Computed values

Q: What does HSE06 ΔSCF on r2SCAN+rVV10 geometries give for a C atom (bonded to 3 H and Si; one of 3 alike) of intact adsorbed trimethyl(pyrrolidino)silane on dried amorphous SiO2 surface with strained, exposed Si and a free OH density of 1.4 nm⁻² (adsorbate coverage of 0.69 per nm²) (remark: its lab check passed, but had no case like this; one small patch, and a learned potential made the glass; the surface is metastable, as it has a lower form)?
A: The E_B(C 1s) (adsorbate-free surface E_vac = 0, calibrated to one experimental line) is 290.44 eV.